First-principles data

| formula | space group | case | theory | remark | vertical photoluminescence energy for electron capture at charge +2 [eV] | E_opt (vertical), electron photoionization to the conduction band from charge +1 [eV] |
|---|---|---|---|---|---|---|
| monoclinic HfO2 | P21/c | Mo on Hf's site, net spin 0 μB at charge +2 and 1 μB at charge +1 | DD-r2SCAN | such values missed their lab check | 3.35 | 5.29 |